First-principles data

At the transition-state theory on HSE06-D3(BJ)//r2SCAN+rVV10 level, the reaction O-H* + O-Zr(NMe2)3* → (O)2Zr(NMe2)2* + HNMe2 (later ligand exchange; following O-H* + Zr(NMe2)4 → O-Zr(NMe2)3* + HNMe2; the grafted Zr is bonded to one O of the surface) on amorphous SiO2 with 4.1 OH per nm² (1.45 nm² cell) (remark: r2SCAN+rVV10 missed its lab check on barriers; may be largely strain; one patch of a glass that a learned potential made) shows a log10 of the rate constant of crossing the barrier in s⁻¹ (100 °C) of 11.4, a log10 of the rate constant of crossing the barrier in s⁻¹ (200 °C) of 11.7, a log10 of the rate constant of crossing the barrier in s⁻¹ (300 °C) of 11.8 and a log10 of the rate constant of crossing the barrier in s⁻¹ (400 °C) of 11.9.

At the transition-state theory on rev-vdW-DF2//r2SCAN+rVV10 level, the reaction SiH2(g) + Cl* → SiH2Cl* (insertion in a surface bond) at a surface Ge atom next to Ge on Cl-terminated Si(001)-(2×1) (in-plane supercell area 2.36 nm²) (remark: not checked against measurements; a lower path may exist) shows a log10 of the rate constant of crossing the barrier in s⁻¹ (from the adsorbed state, 400 °C) of 12.1, a log10 of the rate constant of crossing the barrier in s⁻¹ (from the adsorbed state, 600 °C) of 12.2, a log10 of the rate constant of crossing the barrier in s⁻¹ (from the adsorbed state, 800 °C) of 12.2 and a log10 of the rate constant of crossing the barrier in s⁻¹ (from the adsorbed state, 1000 °C) of 12.3.

At the transition-state theory on rev-vdW-DF2//r2SCAN+rVV10 level, the reaction Ge2H6(g) → Ge2H5* + H* (dissociative adsorption) at the two atoms of one dimer (bare Si and bare Si) on clean Si(001)-(2×1) surface (in-plane supercell area 2.36 nm²) (remark: r2SCAN+rVV10 missed its lab check on barriers) shows a log10 of the rate constant of crossing the barrier in s⁻¹ (from the adsorbed state, 800 °C) of 10.6 and a log10 of the rate constant of crossing the barrier in s⁻¹ (from the adsorbed state, 1000 °C) of 10.8.